Ge2NpPd2 (space group I4/mmm, #139) / PBEsol / lattice parameter along the a axis 4.113 angstrom / unit-cell edge length c 10.47 angstrom / ρ 11.16 g/cm3 / average distance from each atom to its closest neighbor 2.591 angstrom / closest atom–atom distance 2.410 angstrom; vs observed: a = 4.252, c = 10.11 Å (ThCr2Si2 type, X-ray powder diffraction)
MoWPd2Pt2 (space group Pmm2) / mBEEF (remark: doubtful: it includes the strain energy of another functional's geometry) / formation energy per atom -0.28 eV atom⁻¹
Ni3Si (space group Pm-3m, #221) / PBEsol / mean atomic volume 10.4 Å3/atom
BCuO2 (space group I-42d, #122), In-for-B substitution, sublattice concentration 1/10 / PET-OMat-S (machine-learned potential) / ΔE_sub 2.93 eV
Pt2ScY (space group P2_1/m, #11), Ta-for-Y substitution, sublattice concentration 1/8 / PBEsol / ΔE_sub 1.72 eV
CdHg2S3 (space group Cc, #9) / Stillinger-Weber (force field) / bulk modulus B0 66 GPa
Se2SnZn (space group Pmn2_1, #31) / rev-vdW-DF2 / mean atomic volume 26.2 Å3/atom
K2TaRuO6 (space group Fm-3m), Mo substituting for Ta, 1 in 4 / PBEsol (remark: not the ground state; doubtful) / ΔE_sub 2.46 eV
Ge2W (space group I4/mmm, #139), Re-for-W substitution, sublattice concentration 1/9 / revTPSS / near-Fermi-level density of states (DOS, window half-width ≈ 0.4 eV) 0.245 states/eV per atom
Cu2NiRh (space group I-4m2, #119) / HSE06 / near-Fermi-level density of states (DOS, window half-width ≈ 0.2 eV) 0.264 states/eV per atom / DOS spin polarization near EF -29.02 % / maximum spin magnetic moment on a single atom 1.080 Bohr magnetons
C2Se2Ti3Zr (space group P3m1, #156) / r2SCAN / formation energy per atom -1.28 eV atom⁻¹
TiS3 (space group P21/m) / r2SCAN (remark: doubtful: it includes the strain energy of another functional's geometry) / formation energy per atom -1.14 eV atom⁻¹